Calculated properties

| crystal | space group | system | functional | remark | result |
|---|---|---|---|---|---|
| theta-aluminum(III) oxide | - | O vacancy defect next to H at an interstitial site (v_O–H_i), charge 0, spin 1/2, on the O site with 3 Al at a mean 1.79 Å, about Cs symmetry, nucleus: O with 3 Al at 1.76 to 1.86 Å, 1.76 Å from the atom with the most spin, mean of 2 alike | DD-PBE0 on HSE06 geometries | this charge is never the stable one | isotropic hyperfine interaction with the oxygen-17 nucleus -47.9 MHz; anisotropic part b of the ¹⁷O hyperfine interaction (A∥ = a_iso + 2b) -5.37 MHz; e²qQ/h for ¹⁷O 2.71 MHz; Voronoi atomic spin population ρ 0.040 electrons |
| cubic boron nitride | #216 | vanadium at the B position, charge -1, spin 3/2, about C3v symmetry, nucleus: N with 4 B at 1.56 to 1.59 Å, 3.01 Å from the atom with the most spin, mean of 3 alike | r2SCAN on HSE06 geometries | - | ¹⁴N nuclear quadrupole coupling constant 0.23 MHz; Voronoi atomic spin population ρ 0.004 electrons |
| amorphous Al2O3 capped with amorphous HfO2 | - | O atom (bonded to 4 Hf at 2.13 to 2.30 Å; 3.4 Å from the defect's centre; 1.4 Å into the amorphous HfO2 from the interface) at interstitial H (charge +1; 1.9 Å into the amorphous HfO2 from the interface) in a stack | PBEsol ΔSCF on HSE06 geometries | atoms' shifts narrowly missed their lab check; one small model of the interface; includes a wider rearrangement of the stack | E_B(O 1s, with defect) − E_B(O 1s, same atom without defect) 0.36 eV; O 1s initial-state shift referenced to the same atom without the defect 0.50 eV; final-state relaxation contribution to the O 1s BE shift vs. the same atom with no defect -0.14 eV |
| CH3CCHCCH(ads) → CH2CCHCCH(ads) + H(ads) on Al-terminated NiAl(100) | - | - | rev-vdW-DF2 | - | d(C–H) at the transition state for the bond being cleaved 1.66 angstrom; imaginary frequency of the transition state (magnitude, rigid slab) 869 1/cm; net Bader charge of the adsorbate at the transition state -3.55 e; ZPE correction to the forward barrier -0.16 eV |
| gaseous COI2 | - | name: diiodooxocarbon | binary-encounter-Bethe (BEB) theory on Hartree-Fock orbitals with an ωB97M-V threshold | this method missed its lab check | maximum total EI cross section 12.3 Å² |
| A-lanthanum sesquioxide | - | Ni at the La position (NiLa), net magnetization 2 μB (q = -1), 1 μB (q = -2), metastable geometry for q = -1 | r2SCAN + one-dimensional multiphonon theory with HSE06 coupling | it has rearranged away from the named sites; such values missed their lab check badly, and real capture can be far faster | direct non-radiative multiphonon capture cross-section for electrons at 300 K, defect initially in charge state -1 4.4e-18 cm² |
| a-In-Ga-O (cation ratio In:Ga = 1:2) | - | O atom (bonded to 3 In and 1 Ga; 3.08 Å from the defect) at interstitial H (charge -1; as H on metal; nearest metals In at 1.8 Å, Ga at 2.3 Å, Ga at 2.5 Å, In at 3.0 Å and In at 3.1 Å) | DFT (r2SCAN) | not checked against measurements; a learned potential made the glass; usually not the lowest form at this charge; without the cell's charged background, about 0.2 eV higher per unit of positive charge; with the core hole its sign may differ | initial-state chemical shift of the O 1s binding energy from its mean in the defect-free film -0.25 eV; initial-state O 1s core-level binding energy shift relative to the same atom in the defect-free structure -0.11 eV |
| free-standing (110)-cut membrane of rutile-structured TiO2 (P42/mnm) comprising 6 cationic layers | - | 2×1 cell, bare, 1 Zn_Ti + 1 V_O per 38 Å² cell, dopants in the second cation layer | LDA on r2SCAN+rVV10 geometries | the same calculation in r2SCAN+rVV10 missed its lab check | E_seg (vs. film center, < 0 favorable) 0.273 eV per Zn |
| baddeleyite (zirconium(IV) oxide) | - | Cl at the O position next to Si at the Zr position (ClO–SiZr), charge +1, on the O site with 3 Zr at 2.05 to 2.16 Å, atom: Cl with 1 Si at 2.32 Å, 2 Zr at 2.52 to 2.54 Å and 7 O at 2.71 to 2.96 Å, part of the defect | PBEsol ΔSCF on r2SCAN geometries | such values missed their lab check, which had only other elements | Cl 2p XPS chemical shift vs. Cl on the O site (q = +1) -0.26 eV |
| gas-phase ligand exchange Rh(MeCp)(chd) + AlCl3 → Rh(chd)Cl + Al(MeCp)Cl2 | - | chd: 1,3-cyclohexadiene | PBE0-D3(BJ)//ωB97X-D3(BJ) | not checked against measurements | ΔH_rxn at 298 K 128.2 kJ mol⁻¹ |
| adsorbate-free Ge(001)-(2×1) | - | reaction SiH3Cl(g) → SiH2Cl* + H* (dissociative adsorption; SiH2Cl goes to the Sn atom and H to the Ge atom) at neighbouring atoms of two dimers in one row (bare Ge and bare Sn), surface supercell of 2.56 nm² | transition-state theory on rev-vdW-DF2//r2SCAN+rVV10 | r2SCAN+rVV10 missed its lab check on barriers | decadic logarithm of the rate per available site in 1/s, from the gas phase over the barrier, at 1 Torr and 300 °C -1.7; decadic logarithm of the rate per available site in 1/s, from the gas phase over the barrier, at 1 Torr and 400 °C -1.2; decadic logarithm of the rate per available site in 1/s, from the gas phase over the barrier, at 1 Torr and 500 °C -0.8; log₁₀ of the first-order rate constant for reaction from the adsorbed state, in s⁻¹, at 300 °C 6.1; log₁₀ of the first-order rate constant for reaction from the adsorbed state, in s⁻¹, at 400 °C 6.9; log₁₀ of the first-order rate constant for reaction from the adsorbed state, in s⁻¹, at 500 °C 7.5 |
| amorphous mixed oxide of indium, gallium and zinc in the atomic proportions 1:1:4 | - | O atom (of those within 4 Å) whose 1s level changes most at an O vacancy holding one H (charge -1; with two electrons trapped on metals) | LAK ΔSCF on r2SCAN geometries | not checked against measurements; a learned potential made the glass; without the cell's charged background, about 0.2 eV higher per unit of positive charge; most sites may ionize in a larger cell; some sites include a lasting rearrangement of the glass; most sites are probably less stable than at charge +1 | average O 1s binding energy shift of 22 sites with respect to the O average in the defect-free film -0.41 eV; O 1s core-level binding energy shift relative to the O average in the defect-free film (minimum over 22 sites) -1.47 eV; highest O 1s core-level shift among 22 sites, relative to the mean O 1s binding energy of the defect-free film 0.67 eV; average O 1s binding energy shift of the 3 O atoms coordinated by 1 In, 1 Ga and 2 Zn, with respect to the O average in the defect-free film -0.08 eV; O 1s XPS binding energy shift from the oxygen average of the defect-free film, mean of the 4 sites coordinated to 1 In and 3 Zn -1.05 eV |
| amorphous mixed oxide of indium, gallium and zinc in the atomic proportions 1:2:1 | - | O atom (neighbours Ga at 1.80 Å (which has 4 O), Zn at 1.96 Å (3 O), Ga at 2.07 Å (6 O); 2.69 Å from the defect) at an O vacancy holding two H (charge 0; as two H on metals; the missing O was bonded to 2 Ga and 1 Zn; nearest metals Ga at 1.7 Å, Zn at 2.6 Å, Ga at 2.6 Å, Ga at 3.1 Å and Ga at 3.1 Å) | LAK ΔSCF on r2SCAN geometries | not checked against measurements; a learned potential made the glass; includes a lasting rearrangement of the glass | O 1s BE shift vs. mean O BE of the defect-free film -0.43 eV |
| Mo(110), with half a layer of O in threefold hollows (2×1) | - | C atom (in C3H8N; bonded to 3 H and C) of reacted Zr(NEtMe)4 (split into C9H24N3Zr (on Mo and O) and C3H8N (on Mo)), coverage 0.55 per nm² | r2SCAN ΔSCF on r2SCAN+rVV10 geometries | its lab check passed, but had no case like this; other products may be lower | E_B(C 1s) (E_F = 0, calibrated to one experimental line) 284.68 eV |
| Ni/Si-terminated NiSi(010) slab with Mo substituted for one of its top-layer Si atoms | - | c > a > b cell setting | RPBE on rescaled rev-vdW-DF2 geometries | the same calculation in rev-vdW-DF2 missed its lab check on pure metals | substitutional energy of Mo at the Si site (μ_Mo and μ_Si from the pure solids) 2.21 eV; solute segregation energy (zero at the corresponding site 5.0 Å deep, negative where this site is more stable) -0.59 eV |
| 3C-carborundum | - | B at the C position next to H at an interstitial site (B_C–H_i), 3C polytype, charge +1, spin 1/2, about C2v symmetry, nucleus: B with 1 H at 1.18 Å and 4 Si at 2.01 to 2.03 Å, part of the defect and with the most spin | DD-PBE0 on HSE06 geometries | probably depends on the cell's size | a_iso(¹¹B) 5.08 MHz; ¹¹B anisotropic hyperfine constant b (A∥ = a + 2b) 16.3 MHz; ¹¹B nuclear quadrupole coupling eQV_zz/h -0.87 MHz; Voronoi atomic spin population ρ 0.207 electrons |
| bare NiO(100) slab | - | recoil ejection of Ni from the surface, Ni bonded to 5 O atoms of the slab and 0.01 Å lower than the highest atom, initial velocity along the outward normal, 1.38 nm² supercell, T = 0 K | r2SCAN molecular dynamics | not checked against measurements | outward kinetic energy of the emitted nickel atom far from the surface, estimated for a recoil of 8.785 eV 0.43 eV; outward kinetic energy of the emitted nickel atom far from the surface, estimated for a recoil of 11.57 eV 3.21 eV |
| Pt in place of one Si atom 4.5 Å below the Mo/Si-terminated tetragonal MoSi2(110) surface | - | - | BEEF-vdW on rescaled rev-vdW-DF2 geometries | the same calculation in rev-vdW-DF2 missed its lab check on pure metals | substitutional energy of Pt at the Si site (μ_Pt and μ_Si from the pure solids) 2.37 eV |
| Si(OH)3-SiH2F + HO2⁻ reaction in water (Si–Si bond oxidation, silicon cluster model) | - | microsolvated by 3 additional H2O, c(etchant) = 1 mol/L, oxidation in multiple steps | DLPNO-CCSD(T)/CBS//B3LYP-D4 plus ωB97M-V/SMD solvation | this method missed its lab check | ΔG‡(25 °C, largest rise from reactants or any earlier minimum) 22.7 kJ mol⁻¹; log10(k_Eyring/s⁻¹) per bond at 25 °C with 1 mol/L etchant 8.8 |
| V_O + H near the interface of o-Hf0.5Zr0.5O2(100) on amorphous SiO2 | - | within orthorhombic-phase Hf0.5Zr0.5O2 at a distance of 5.9 Å from interface 1 | DFT (r2SCAN) | one site in one model; not checked against measurements | energy required to remove the H atom to a free neutral atom at fixed defect charge +1 3.75 eV; energy required to remove the H atom to a free neutral atom at fixed defect charge 0 3.03 eV; energy required to remove the H atom to a free neutral atom at fixed defect charge -1 3.19 eV; binding energy (positive if bound) relative to a free H atom (Fermi level at mid-gap of orthorhombic Hf0.5Zr0.5O2) 3.16 eV; binding energy (positive if bound) relative to a free H atom (Fermi level at the CBM of orthorhombic Hf0.5Zr0.5O2) 3.07 eV |
| amorphous HfO2 surface with OH at an areal density of 6.7 nm⁻² | - | intact adsorbed BMe3, areal coverage of 0.84 per square nanometer | r2SCAN on r2SCAN+rVV10 geometries | one small patch, and a learned potential made the glass | change in vacuum level on adsorption (after minus before) 0.66 eV |
| reaction Zr(CH3)2Cp2* + H* → Zr(CH3)Cp2* + CH4* on Si-terminated ZrSi2(021) (axes c < a < b) | - | - | harmonic transition-state theory on optB88-vdW//rev-vdW-DF2 | the same calculation in rev-vdW-DF2 missed its lab check on barriers | lg(k_f/s⁻¹) at 200 °C, site-normalised, unit coverages -0.5; lg(k_f/s⁻¹) at 300 °C, site-normalised, unit coverages 1.8; lg(k_f/s⁻¹) at 400 °C, site-normalised, unit coverages 3.5; log10 of the reverse rate constant in s⁻¹ at 300 °C, per site at unit coverages -3.2 |
| hydroxylated α-cristobalite SiO2(101) with 4.9 single silanols per nm² | - | reaction O-SiHMe2* + O3 → O-SiMe2(OOOH)* (oxidant's insertion; following O-H* + SiH2Me2 → O-SiHMe2* + H2; the grafted Si is bonded to one O of the surface), surface supercell of 1.63 nm² | transition-state theory on ωB97M-V//r2SCAN+rVV10 | not checked against measurements; one determinant describes ozone poorly | log₁₀ of the first-order rate constant for reaction from the adsorbed state, in s⁻¹, at 300 °C 8.2; log₁₀ of the first-order rate constant for reaction from the adsorbed state, in s⁻¹, at 400 °C 8.8 |
| single-layer α-In2Se3-structured Ga2Se2Te with atomic planes Se/Ga/Se/Ga/Te from the bottom up | - | energy zero: polar form, fourfold metal down, structure: AbCaB, sixfold metals, middle anion centred, lattice relaxed for this structure | r2SCAN+rVV10 | not checked against measurements; the gap closes away from the polar form, so it's sensitive to the k-mesh | relative energy (polar phase set to zero) 420.69 meV per 5-atom cell |
| trigonal tantalum heminitride | #162 | solute Rh atoms, rich limits from the elemental reference phases or the onset of spontaneous vacancy formation, neglecting secondary compound phases | DFT (r2SCAN) | not checked against measurements; a lower, disordered structure isn't counted; this route is in doubt | equilibrium activation energy for diffusion by the interstitial mechanism, relative to its most stable site (Ta-rich limit) 4.74 eV; equilibrium activation energy for diffusion by the interstitial mechanism, relative to its most stable site (N-rich limit) 6.28 eV |
| B1-phase AlN with Mg occupying 12.5% and Zr occupying 12.5% of cation sites | - | relaxed lattice parameters and positions (zero stress), one Al36Mg6Zr6N48 SQS, no configurational averaging | DFT (r2SCAN) | the same calculation in r2SCAN+rVV10 missed its lab check | relative energy with respect to the wurtzite phase 200.0 meV per formula unit |
| V_O near the a-SiO2/β-Ga2O3(-201) interface | - | 1.7 Å into the β-Ga2O3 from interface 1, total charge 0, reaction: the O vacancy + H2 → 2 H on its cations | HSE06 + transition-state theory with a kT/h prefactor | one path at one site in one model; not checked against measurements | log10(k_f/s⁻¹) with zero-point energy correction at 125 °C 2.1; log10(k_f/s⁻¹) with zero-point energy correction at 400 °C 6.8; log10 of the ZPE-corrected reverse rate constant in s⁻¹ at 125 °C -12.8; log10 of the ZPE-corrected reverse rate constant in s⁻¹ at 400 °C -2.0 |
| amorphous mixed oxide of indium, gallium and zinc in the atomic proportions 3:1:2 | - | Zn atom (bonded to 4 O; 3.99 Å from the defect) at interstitial H (charge -1; as a hydroxyl; nearest metals Ga at 2.3 Å, Zn at 2.6 Å, In at 2.7 Å, Ga at 2.8 Å and In at 2.8 Å) | LAK on r2SCAN geometries | such values missed their lab check; a learned potential made the glass; it may ionize in a larger cell; metals trap two of the electrons, and in HSE06 such forms are almost never as stable as charge +1 | QCC C_Q for Zn-67 14.1 MHz |
| 2H-MoS2 (P63/mmc) with Sb on 1% of the S sites (3.7×10²⁰ cm⁻³) | - | bulk layered crystal, periodic array of neutral dopants, at the undoped r2SCAN+rVV10 lattice, no spin-orbit coupling | r2SCAN on r2SCAN+rVV10 geometries | not checked against measurements | number of delocalised holes introduced per dopant 1 |
| gaseous SiH(OMe) | - | name: hydrido(methoxo)silicon | binary-encounter-Bethe (BEB) theory on G0W0 levels//ωB97X-D3(BJ) | not checked against measurements | electron-impact total ionization cross section (TICS) at 10 eV 0.211 Å²; electron-impact total ionization cross section (TICS) at 12 eV 0.698 Å²; electron-impact total ionization cross section (TICS) at 15 eV 1.73 Å²; electron-impact total ionization cross section (TICS) at 20 eV 3.65 Å²; electron-impact total ionization cross section (TICS) at 30 eV 6.33 Å²; electron-impact total ionization cross section (TICS) at 50 eV 8.33 Å² |
| HfC | Fm-3m | B trapped at a vacancy of C, B next to 6 Hf, including the vacancy's formation, B taken from B2H6 with release of H2, removed C referred to the pure element | DFT (r2SCAN) | not checked against measurements | solution energy E_sol excluding zero-point energy 1.61 eV; heat of solution with zero-point correction 1.28 eV |
| isolated Mn adatom on W(211) | - | - | r2SCAN+rVV10 | this method missed its lab check on barriers; the slab's magnetism may be an artefact | adatom migration barrier for hopping in the most favorable direction 0.388 eV; E_a for hopping along the second-fastest diffusion direction 1.362 eV; exchange-mechanism migration barrier of the adatom at the surface 2.353 eV |